First-principles data

one tantalum atom on an unsupported, defect-free monolayer of 1H-NbS2; rev-vdW-DF2 (remark: not checked against measurements); trans-sheet penetration energy barrier measured from the as-landed position: 2.15 eV